First-principles data

Ga4CdAs4S [R3m, #160] by PET-OMat-S (machine-learned potential) => formation energy -0.4 eV atom⁻¹
ZrO2 [C2/m, #12] by SevenNet-0 (machine-learned potential) => formation energy -3.3 eV atom⁻¹; vs expt.: ZrO2 (phase not stated): formation enthalpy = -1097 kJ/mol (298 K)
Fe9CoPtPd [Pm] by MS2 (remark: doubtful: it includes the strain energy of another functional's geometry) => formation energy -0.1 eV atom⁻¹
spinel Al2CdS4 [Fd-3m, #227] by PET-OMat-S (machine-learned potential) => formation energy -1.0 eV atom⁻¹
ZnEuAs [P213, #198] by PBE+U => formation energy -0.6 eV atom⁻¹
InVLu [Fmm2, #42] by GGA-PBEsol => formation energy 0.0 eV atom⁻¹
GeHfCSn [R3m, #160] by GGA-PBEsol (remark: doubtful: it includes the strain energy of another functional's geometry) => formation energy 0.2 eV atom⁻¹
ordered Sn0.5Ge0.5S2 [P2/m, #10] by PET-OMAD-S+D3(BJ) (machine-learned potential) => formation energy -0.5 eV atom⁻¹
TiCo2 [P63/mmc] by rVV10 (remark: doubtful: it includes the strain energy of another functional's geometry) => formation energy -0.3 eV atom⁻¹
Al2CoIr [Fm-3m, #225] by GGA-PBEsol => formation energy -0.8 eV atom⁻¹
ZnCdMgO3 [P3m1, #156] by GGA-PBEsol => formation energy -1.7 eV atom⁻¹
Zr2Mo3C3Sn2 [P3m1, #156] by PET-MAD-S 1.6 (machine-learned potential) (remark: doubtful: it includes the strain energy of another functional's geometry) => formation energy 0.5 eV atom⁻¹
YbZrWO6 [P4mm] by r²SCAN => formation energy -3.0 eV atom⁻¹
YDy [R-3m, #166] by PET-OMat-S (machine-learned potential) => formation energy 0.0 eV atom⁻¹
Sn4Au2NiPd [P-3m1, #164] by GGA-PBEsol => formation energy -0.3 eV atom⁻¹
hexagonal Ni2Si by GGA-PBEsol => formation energy -0.6 eV atom⁻¹; vs expt.: Ni2Si (anti-PbCl2 type, low-temperature form, Pnma): formation enthalpy = -132 kJ/mol (298 K)
MoNb [Pm-3m, #221] by SevenNet-0 (machine-learned potential) => formation energy -0.2 eV atom⁻¹
ordered PtPdGe0.5Sn0.5 [Pmmm, #47] by SevenNet-l3i5 (machine-learned potential) => formation energy -0.4 eV atom⁻¹
MoAs2 [Pa-3, #205] by optB88-vdW (remark: doubtful: it includes the strain energy of another functional's geometry) => formation energy 0.4 eV atom⁻¹
ordered PbZr0.5Ti0.5O3 [Pmm2, #25] by revPBE (remark: doubtful: it includes the strain energy of another functional's geometry) => formation energy -2.2 eV atom⁻¹
ordered Ga1.5Al0.5BN3 [Amm2, #38] by rev-vdW-DF2 => formation energy -0.5 eV atom⁻¹
Pd3AgCu2Sn2 [Pm] by MACE-MPA-0 (machine-learned potential) => formation energy -0.3 eV atom⁻¹
Co2V2TaZr [Amm2, #38] by GGA-PBE => formation energy -0.2 eV atom⁻¹
GaAu3Zn3Sb [R3m, #160] by GGA-PBE => formation energy -0.1 eV atom⁻¹